Calculated properties

HSE06 on r²SCAN+rVV10 geometries gives an isolated slab with 4 metal-atom layers built from bulk ferroelectric Pca21 ZrO2 in the (001) orientation (Ps along c, 1×2 surface mesh, O²⁻ added to and removed from the positive and negative faces respectively, 1 each per 53 Å² cell) (remark: this method missed its lab check; it may have no barrier to the lower form; only metastable; the k-mesh can miss a band edge) an ionisation potential from the bulk valence band maximum at the positively polarised face of 7.78 eV and an IP (bulk VBM, P⁻ surface) of 8.67 eV.
optB88-vdW//rev-vdW-DF2 gives the reaction Ni(Me-amd)* → Ni* + Me-amd* on Si-terminated NiSi2(111) (Me-amd: N,N'-dimethylacetamidinate) (remark: this method puts whole depositions too far uphill) a ΔrE for separately adsorbed species of 0.41 eV.
HSE06 gives LiCu2Si in Fm-3m (geometry optimized at the r²SCAN level) a G/A (ballistic) across (001) of 0.816 ×10¹⁵ S/m², a G/A (ballistic) across (110) of 0.814 ×10¹⁵ S/m² and a G/A (ballistic) across (111) of 0.840 ×10¹⁵ S/m².
harmonic transition-state theory on optB88-vdW//rev-vdW-DF2 predicts that the reaction Hf(NH)Cl4* → Hf(NH)Cl3* + Cl* on Hf/N-terminated HfN(100) (remark: the same calculation in rev-vdW-DF2 missed its lab check on barriers; the program warned about an electronic state; the barrier may be too low, as DFT didn't follow the whole path) has a log10(k1/s⁻¹), forward step, T = 200 °C of 7.1, a log10(k1/s⁻¹), forward step, T = 300 °C of 8.1, a log10(k1/s⁻¹), forward step, T = 400 °C of 8.7 and a log10 of the reverse reaction rate per site in s⁻¹ at unit coverages and 300 °C of 3.8.
DD-RSH-CAM predicts that interstitial magnesium (Mg_i) in α-trisilicon tetranitride has a shortest Mg–N bond length, q = +2 of 2.22 Å and a shortest Mg–N bond length, q = 0 of 2.21 Å.
r²SCAN+rVV10 predicts that a rutile cell of 16 TiO2 formula units with 2 Ti replaced with Al and 1 O atom removed (lowest arrangement found, (100) film at -1% biaxial strain, space group Cm, the ideal rutile cell's axes) (remark: this method missed its lab check; the rutile cell can't hold a distortion that may lower it; r2SCAN+rVV10 missed a lab check of how strain shifts anatase's soft mode; undoped rutile TiO2 comes out much too soft) has a soft-mode wavenumber along a of 85 cm-1, a frequency of the b-polarised soft phonon of 85 cm-1, a soft-mode wavenumber along c of 69 cm-1, a fractional soft-mode contribution to ε_ion along a of 0.45, a b-axis soft-mode contribution normalized to the b-axis ionic dielectric constant of 0.40 and a soft-mode fraction of the ionic dielectric constant along c of 0.50.
scalar-relativistic PBE0 gives a two-atom system of uncharged Tc and I in free space (vs. Ecm, classical scattering on the repulsive part of V(r), lowest state found) (remark: not checked against measurements) a momentum-transport cross section for collisions at 100 eV of 5.55 Å², a momentum-transport cross section for collisions at 300 eV of 3.54 Å², a momentum-transport cross section for collisions at 1000 eV of 1.95 Å² and a momentum-transport cross section for collisions at 3000 eV of 1.06 Å².
PBEsol + Landauer transport predicts that the Mo/MoO2/Mo trilayer of bcc Mo(110) and approximately 14 Å of MoO2 quenched from the melt (lowest-energy structure of 3 small-cell samples, stack written from bottom to top, close-packed directions parallel) (remark: the same calculation in r2SCAN missed its lab check on sharp joins of pure metals; a learned potential made the glass; its magnetic state is unsure) has a spin-up areal resistance of 21.0 fΩ m² and a spin-resolved specific resistance (spin down) of 33.3 fΩ m².
PBEsol predicts that the Al solute–vacancy exchange jump into a neighboring Nb site of columbium (Nb) in Im-3m (migration path of 2.86 Å, initial-to-final site vector (0.5, 0.5, 0.5) in crystal coordinates) (remark: not checked against measurements) has a forward hop barrier of 0.78 eV.
HSE06 at r²SCAN's lattice gives the silicon–oxygen complex (Si_Hf–O_i) in monoclinic hafnium(IV) oxide (charge 0, at a 4-fold site of O, C1 symmetry, local vibrational mode: the highest of 2, mainly a stretch of O-O) (remark: its lab check passed, but had no case like this) a harmonic vibrational frequency of 1087 cm-1.
HSE06 predicts that Vac_Zn-mediated Li_Zn diffusion in zinc monoxide (ZnO) (path: the lowest for long-range travel within one plane, charge -3) (remark: the pair may not be bound; not checked against measurements) has an activation energy for migration of 1.13 eV.
ωB97M-V/C-PCM//B3LYP-D4 predicts that the aqueous cleavage of the Si-N bond of Si(OSiH3)2(NH2)-NHSiH3 (a cluster model of silicon oxynitride) by HF with H3O⁺ (3 further explicit waters, etchant at 1 mol/L, its parts already together, associative path) (remark: this method missed its lab check; the change with temperature is unreliable; probably overstates the barrier, as another protonated group would leave first; another path, with a much lower barrier, may be taken instead; ωB97M-V's Si-N barriers are far below those from measured etch rates) has a log10 of the per-bond transition state theory rate in s⁻¹ at 80 °C with 1 M preformed etchant complex of 8.1.